First-principles data

ordered ZnTe0.8S0.2 (Imm2, #44)
functional: r2SCAN+rVV10
C11: 97.5 GPa
C12: 25.1 GPa
C13: 44.3 GPa
C22: 100 GPa
C23: 45.4 GPa
C33: 77.3 GPa